DFT results

Q: What does r2SCAN give for RhZn2In (space group I4/mmm)?
A: The reflectance (450 nm) is 50 %, the reflectance (550 nm) is 49 %, the reflectance (633 nm) is 47 % and the reflectance (650 nm) is 47 %.

Q: What does r2SCAN give for Pt2AgIn (space group P4/mmm)?
A: The width of hyperbolic range is 0.00 eV and the mean interband ε2 from 800 to 2500 nm is 47.

Task: estimate the r²SCAN+rVV10 shifted to the HSE06 gap result for C12H8F3N3O (space group P-1).
Answer: refractive index at long wavelengths 1.79, electronic permittivity 3.21, refractive index at 589 nm 1.86, birefringence at long wavelengths 0.485, birefringence at 589 nm 0.577 and Abbe number 14

Q: What does GW (G0W0 from r²SCAN) give for MgZnTe2 (space group I-42d)?
A: The calculated least direct gap is 3.31 eV, the quasiparticle weight at valence top is 0.78, the quasiparticle weight at conduction bottom is 0.81, the calculated band gap with spin-orbit coupling is 3.05 eV and the calculated least direct gap with spin-orbit coupling is 3.05 eV.

Task: estimate the HSE06 result for BaCuPo2O7 (space group Ama2).
Answer: calculated least direct gap 1.67 eV and calculated band gap with spin-orbit coupling 1.70 eV

Task: estimate the HSE06 result for C13H9CdN5S5 (space group P-1).
Answer: calculated band gap 3.26 eV

Task: estimate the r2SCAN result for CsInMo2O8 (space group P-3m1).
Answer: field gradient Vzz (Cs) -4.67 ×10²¹ V/m², field gradient's asymmetry (Cs) 0.00, quadrupole coupling size (Cs) 0.387 MHz, highest NQR line (Cs) 0.083 MHz, field gradient Vzz (In) -1.48 ×10²¹ V/m² and field gradient's asymmetry (In) 0.00

Q: What does r2SCAN give for Bi2Rh2O7 (space group Fd-3m)?
A: The interband ε2 (0.5 eV) is 5.9, the interband ε2 (0.75 eV) is 9.5, the interband ε2 (1 eV) is 10, the interband ε2 (1.25 eV) is 8.3, the interband ε2 (1.5 eV) is 7.1 and the interband ε2 (2 eV) is 1.6.

Q: What does r2SCAN give for InTaF6 (space group Fm-3m)?
A: The density is 3.31 g/cm³.

Task: estimate the HSE06 result for BaBi2CoO2(PO4)2 (space group P2_1/c).
Answer: sizes of the largest moments within atomic spheres (Co) 2.65 μB

Task: estimate the r2SCAN result for La3Pt4Al2 (space group C2/m).
Answer: formation energy -1.17 eV per atom

Q: What does r2SCAN give for La5Mg3 (space group Cmmm)?
A: The electrons per atom (filled shells, La 5d) is 2.6, the band centre from the Fermi level (filled shells, La 5d) is -1.00 eV, the electrons per atom (filled shells, La 4f) is 0.1 and the band centre from the Fermi level (filled shells, La 4f) is -0.59 eV.

Q: What does r2SCAN give for Ca2Mg2PuN4 (space group C2/m)?
A: The electron density of states mass is 0.62 m_e, the effective density of conduction states at 300 K is 1.2e+19 per cm³, the distance to the next conduction band of its spin is 0.45 eV, the hole mass is 2.0 m_e, the hole density of states mass is 4.3 m_e and the effective density of valence states at 300 K is 2.2e+20 per cm³.

Task: estimate the r2SCAN result for YRu4As12 (space group Im-3).
Answer: electrons per atom (filled shells, Y 4d) 1.9, band centre from the Fermi level (filled shells, Y 4d) -3.21 eV, electrons per atom (filled shells, Ru 4d) 7.4, band centre from the Fermi level (filled shells, Ru 4d) -2.11 eV, electrons per atom (filled shells, As 4s) 1.6 and band centre from the Fermi level (filled shells, As 4s) -10.78 eV

Task: estimate the r2SCAN result for Ca3Au2Ge4 (space group C2/m).
Answer: bulk modulus 62 GPa

Task: estimate the r2SCAN result for Ba2Au6GaBi (space group C2/m).
Answer: absorption of a small sphere in water (400 to 700 nm) 24 μm²/μm³ and absorption of a small sphere in water (700 to 1350 nm) 5.0 μm²/μm³